Simulation summary

With DFT-LDA, we obtain for Mg2HgZn2Te5 in R3m, #160 (P = 1 GPa) a theoretical VBM–CBM gap of 0.79 eV.

With DFT (r2SCAN), we obtain for CuAu-ordered CuAlS2 (P = 3 GPa) an isotropic average of the lattice thermal conductivity tensor at 300 K of 12.82 W m-1 K-1, a κ_L (⊥ c, 300 K) of 14.14 W m-1 K-1, a phonon thermal conductivity along the c-axis at 300 K of 10.18 W m-1 K-1 and an average lattice thermal conductivity of the isotopically pure crystal at 300 K of 12.94 W m-1 K-1.

With DFT (r2SCAN), we obtain for AgBS2 in C2/c, #15 a mean atomic volume of 19.8 Å^3/atom.

With DFT (r2SCAN), we obtain for MgHfPtZn in F-43m (+1.5% biaxial strain in the (001) plane) a lowest optical-branch frequency at the BZ center (negative for an imaginary mode) of 91.60 cm^-1.

With PET-OMat-S (machine-learned potential), we obtain for Be2Zn2S3Se in Pm a G_Hill of 41.61 GPa, a Hill Young's modulus E_H of 105.0 GPa, a Poisson's ratio (Hill) of 0.262, a polycrystalline P-wave velocity of 5.867 km s⁻¹, an aggregate shear-wave velocity V_S of 3.333 km s⁻¹ and a Debye temperature from elastic constants of 421.3 K.

Calculations on AuZn5 in P-62m (at 7.5 GPa) with DFT (PBEsol) yield a lowest optical-branch frequency at the BZ center (negative for an imaginary mode) of 101.0 cm^-1.

With hybrid DFT (HSE06), we obtain for MgHg2S3 in Cc a theoretical VBM–CBM gap of 1.62 eV.

Calculations on Cd3Hg3Se2S4 in Cm, #8 with PET-OMAD-S (machine-learned potential) yield a Debye temperature from elastic constants of 170.3 K.